Calculations on CaAl4 [I4/mmm] with r²SCAN yield a plasma energy ħω_p of 4.7 eV, a root-mean-square Fermi velocity of 0.80 ×10⁶ m/s, an electronic density of states N(EF) for both spin directions of 0.27 per eV per atom, an electron-phonon coupling strength of 0.42, a transport electron-phonon coupling constant of 0.46 and an energy below which phonons contribute 50% of the transport coupling constant λtr of 14 meV.